Calculations on Si$_{2}$Cl$_{6}$ on F- and NH-terminated β-Si$_{3}$N$_{4}$(0001) (6.0 and 6.0 per nm², respectively) (adsorbed as the whole molecule, 0.67 per square nanometre) with RPBE-D3//r2SCAN+rVV10 (remark: not checked against measurements) yield a binding energy to the surface (negative if bound) of -0.48 eV. With rev-vdW-DF2, we obtain for NO adsorbed on Ni/Si-terminated NiSi(010) (axes b < a < c) (remark: this method missed its lab check) a ΔE$_{ads}$ (negative for stable adsorption) of -2.61 eV and a formation energy (gas-phase references: NH$_{3}$, H$_{2}$O, H$_{2}$) of 1.60 eV. With r2SCAN+rVV10, we obtain for AlN(0001) with NH$_{2}$ on three of every four top Al atoms and NH$_{3}$ on the fourth, with adsorbed BCl$_{3}$ (adsorbed as the whole molecule, 1.00 per square nanometre) (remark: not checked against measurements; the slab has an unscreened polarization field) a binding energy to the surface (negative if bound) of -0.92 eV. Calculations on BiMe3 adsorbed on hydroxylated α-Al2O3(0001), with 15.3 bridging OH per nm² (adsorbed as the whole molecule, 0.73 per square nanometre) with ωB97M-V//r2SCAN+rVV10 (remark: not checked against measurements) yield a binding energy to the surface (negative if bound) of -0.55 eV.